optB88-vdW predicts that orthorhombic AuK3Si3Ge in Pmn2_1, #31 (remark: doubtful: it includes the strain energy of another functional's geometry) has an energy of mixing from K3AuGe4 and K3AuSi4 in the Pmmn structure of 4.544 meV/atom.